crystal	symmetry	system	theory	remark	result
diamond cubic silicon	-	In_Si-Pt_Si complex, N↑ − N↓ equivalent to 0 μB at q = +1 and 1 μB at q = 0	r²SCAN	such values missed their lab check	ΔE_rel at q = +1, initial geometry q = 0 0.11 eV; S (q = +1, from the q = 0 geometry) 8.8; accepting-mode phonon energy ħΩ for charge state +1, along the +1/0 configuration coordinate 12 meV; ΔE_rel at q = 0, initial geometry q = +1 0.09 eV; S (q = 0, from the q = +1 geometry) 7.4; accepting-mode phonon energy ħΩ for charge state 0, along the +1/0 configuration coordinate 12 meV
one H sitting in an O vacancy of amorphous In-W oxide having In:W = 5:1	-	EF = EC, 11 sampled sites capable of trapping electrons	HSE06 (relaxed in HSE06)	a learned potential made the glass; not checked against measurements; single trapped electrons weren't searched, and may be lower in hybrids	site fraction with stable q = +1 100 %
the reaction Zr(N(CH3)2)2* → Zr(N(CH3)2)* + N(CH3)2* on Al-terminated D023-ZrAl3(110)	-	-	RPBE//rev-vdW-DF2	this method puts whole depositions too far uphill	ΔE_rxn (species adsorbed separately) -0.36 eV
zinc-blende indium phosphide	No. 216	N_P-H_i complex, charge state +1	r²SCAN	such values missed their lab check, which had only other elements; one k-point can split like atoms by about 0.3 eV	initial-state chemical shift of the In 3d binding energy with respect to the defect-free host, averaged over 3 atoms located 2.4 Å from the center of the defect 0.48 eV; initial-state In 3d core-level binding energy shift relative to the pristine crystal for an atom 3.1 Å from the defect center 0.89 eV; initial-state chemical shift of the P 2p binding energy with respect to the defect-free host, averaged over 4 atoms located 4.1 Å from the center of the defect 0.26 eV; initial-state chemical shift of the P 2p binding energy with respect to the defect-free host, averaged over 3 atoms located 4.2 Å from the center of the defect 0.44 eV; initial-state chemical shift of the P 2p binding energy with respect to the defect-free host, averaged over 3 atoms located 4.3 Å from the center of the defect 0.16 eV
alpha-quartz SiO2	P3221	Mg on Si's site next to interstitial Cu, charge +2, spin 3/2, about C1 symmetry, nucleus: Mg with 4 O at 1.91 to 1.95 Å, part of the defect, 1.95 Å from the atom with the most spin	DD-PBE0 on HSE06 geometries	-	net unpaired spin inside the atomic Voronoi polyhedron -0.001 electrons
argutite (germanium dioxide)	-	Hg_Ge center, charge +1, spin 1/2, about D2h symmetry, nucleus: Hg with 6 O at 2.00 to 2.08 Å, part of the defect and with the most spin	r²SCAN on HSE06 geometries	-	net unpaired spin inside the atomic Voronoi polyhedron 0.244 electrons
In-Ga-O in the amorphous phase (In:Ga at. ratio 1:2)	-	O atom (bonded to 1 In and 2 Ga; 3.14 Å from the defect) at an O vacancy holding one H (charge -1; as H on metal; the missing O was bonded to 1 In and 2 Ga; nearest metals Ga at 1.5 Å, In at 1.6 Å, Ga at 2.3 Å, Ga at 3.3 Å and In at 3.4 Å)	r²SCAN	not checked against measurements; a learned potential made the glass; metals trap two of the electrons, and in HSE06 such forms are almost never as stable as charge +1; without the cell's charged background, about 0.2 eV higher per unit of positive charge; with the core hole its sign may differ	initial-state O 1s core-level binding energy shift relative to the O average in the defect-free film 0.27 eV; initial-state O 1s core-level binding energy shift relative to the same atom in the defect-free structure -0.26 eV
gaseous Al(N(CH3)2)2(Me-amd)	-	10 Pa in 100 Pa of N2, Me-amd: N,N'-dimethylacetamidinate	unimolecular rate theory on PBE0-D3(BJ)	the same calculation in ωB97M-V missed its lab check on main-group rates	log10 of the total first-order rate constant for one-step unimolecular decomposition, in s⁻¹, at 400 °C -1.0
wurtzite aluminum nitride	-	Li_Al-Li_Al complex, charge-state-specific ground-state geometry	HSE	the spin is unsure; the pair may not be bound; its two charges lie on unlike sites or axes; not checked against measurements	defect level E(-1/-2) − Ev, hydrostatic strain with ΔV/V₀ = -1.5% 1.685 eV; defect level E(-1/-2) − Ev, hydrostatic strain with ΔV/V₀ = +1.5% 1.735 eV; ε(-1/-2) − E_VBM at -2% biaxial (001) strain 2.037 eV; ε(-1/-2) − E_VBM at +2% biaxial (001) strain 1.428 eV; thermodynamic transition level (-1/-2) relative to the valence band maximum, uniaxial stress along [100] giving -1% strain, energetically preferred orientation 1.870 eV; thermodynamic transition level (-1/-2) relative to the valence band maximum, uniaxial stress along [100] giving +1% strain, energetically preferred orientation 1.697 eV
wurtzite gallium nitride	-	Ru_i center, charge +1, spin 1/2, about Cs symmetry, nucleus: N with 4 Ga at 1.92 to 2.03 Å and 1 Ru at 2.50 Å, 2.5 Å from the atom with the most spin	r²SCAN on HSE06 geometries	this charge is never the stable one; the sign means little, as η is near 1	¹⁴N nuclear quadrupole coupling constant -0.35 MHz
SiH2I2* dissociation to SiH2I* + I* on the Ti5Si3(0001) surface exposing both Si and Ti	-	-	optB88-vdW//rev-vdW-DF2	not checked against measurements; the program warned about an electronic state; an adsorbate has partly split	ΔE_rxn (species adsorbed separately) -1.68 eV
Ru (ruthenium)	No. 194	interstitial B paired with Al substituting for Ru, supercell of 96 sites, pair distance 3.31 Å, 3 shared host neighbours, B with 6 neighbouring Ru	r²SCAN	not checked against measurements; the interaction reaches far, so further shells and periodic images may matter	pair binding energy (positive when binding is favorable) 0.137 eV
intact Si–O bond near the interface of amorphous SiO2 on a β-Ga2O3(-201) substrate	-	1.7 Å into the amorphous SiO2 from interface 1, total charge 0, reaction: Si-O + H2 → Si-H + H-O	HSE	one path at one site in one model; the bonds that change differ from those named; an end point may not be fully relaxed; the reactants have a lower arrangement; not checked against measurements	EIS − E(site⁰) − E(H2, gas) 0.73 eV
amorphous In-Ga-Zn-O (In:Ga:Zn = 3:1:1)	-	Ga atom (with a share of the trapped electrons; neighbours O at 1.86, 1.90 and 1.92 Å; nearest metal In at 2.66 Å; 1.82 Å from the defect) at an O vacancy (charge 0; the missing O was bonded to 2 In and 1 Ga; nearest metals In at 1.4 Å, Ga at 1.8 Å, In at 2.9 Å, In at 3.3 Å and Zn at 3.5 Å)	r²SCAN	such values missed their lab check; a learned potential made the glass; includes a lasting rearrangement of the glass; the sign means little, as η is near 1	⁷¹Ga quadrupolar coupling constant C_Q 9.6 MHz; electric-field-gradient (EFG) asymmetry η 0.93
amorphous In-Ga-Zn-O (In:Ga:Zn = 2:1:3)	-	O atom (bonded to 1 Ga and 3 Zn; 3.02 Å from the defect) at an O vacancy holding one H (charge -1; as H on metal; the missing O was bonded to 2 In, 1 Ga and 1 Zn; nearest metals In at 2.0 Å, In at 2.2 Å, Zn at 2.5 Å, Ga at 3.0 Å and Zn at 3.1 Å)	r²SCAN	such values missed their lab check; a learned potential made the glass; metals trap two of the electrons, and in HSE06 such forms are almost never as stable as charge +1	NQCC C_Q for ¹⁷O 4.18 MHz; electric-field-gradient (EFG) asymmetry η 0.86
a-InGaZnO4 cooled at a rate of 270 × 10¹² K/s	-	O atom (bonded to 2 In, 1 Ga and 1 Zn; 3.04 Å from the defect) at an O vacancy with one H 4.0 Å away (charge -1; as H on metal; the missing O was bonded to 2 In and 1 Ga; the metals nearest to the vacant site are Zn at 1.7 Å, In at 2.0 Å, In at 2.5 Å, Zn at 3.0 Å and Ga at 3.5 Å)	r²SCAN	such values missed their lab check; a learned potential made the glass; it may ionize in a larger cell; metals trap two of the electrons, and in HSE06 such forms are almost never as stable as charge +1	NQCC C_Q for ¹⁷O 1.63 MHz; electric-field-gradient (EFG) asymmetry η 0.38